{"formula": "pristine monoclinic HfO2(-111)", "case": "surface Hf atom (bonded to 6 O, and to N of the adsorbate; 0.8 Å below the adsorbate-free surface's top heavy atom) beside intact adsorbed SiMe3(NMe2), adsorbed at an areal density of 0.76/nm²", "xc": "r2SCAN ΔSCF on r2SCAN+rVV10 geometries", "remark": "its lab check passed, but had no case like this; less sure for a transition metal in a compound", "Hf 4f7/2 chemical shift referenced to the substrate's own Hf 4f7/2 line [eV]": -0.12, "Hf 4f7/2 BE shift from the substrate line (initial-state part only) [eV]": -0.16, "final-state (screening) contribution to the Hf 4f7/2 binding energy shift from the substrate line [eV]": 0.04}